| Formula | Case | Theory | Remark | DOS within ~0.2 eV of EF [states/eV per atom] |
|---|---|---|---|---|
| Ca2Ni2Ge | slab cut parallel to the (100) plane, thickness t ≈ 9 Å (ordered-cell indices) | r²SCAN | doubtful | 0.577 |